Within GW (G0W0 from PBEsol), Cd6S4SeTe in R3 is found to have a calculated largest gap near EF of 1.428 eV and a calculated E_gap (HOMO-LUMO) of 1.428 eV.